First-principles data

Crystal, Symmetry, Method, Remark, "Theoretical band gap on the k-point mesh, which may exceed the true gap (0 if below 0.1 eV) [eV]"
Nd3Mn9Sn3Ge2, Amm2, DFT (PBE), 4f levels left out, 0.00
Rb2Ni3PbF12, No. 166, r2SCAN meta-GGA, -, 0.53
Na3CuVO4, No. 63, PBE+U, -, 0.68
Cu3Fe2CoO6, No. 12, PBE+U, -, 0.00
Co2Zn2Nb2O9, No. 165, PBE+U, -, 2.07
RbK2FeF5, P4/mbm, PBE+U, -, 3.95
Li5MnO4, Aea2, r2SCAN meta-GGA, -, 1.13
Dy2Fe17C3, R-3m, DFT (PBE), 4f levels left out, 0.00
Cs2Ni2O3, No. 14, PBE+U, -, 1.90
Sr3NiRuO6, R-3c, r2SCAN meta-GGA, -, 0.00
Na3CoF6, P21/c, PBE+U, -, 2.20
NaMn3Fe2O8, R3m, PBE+U, -, 0.20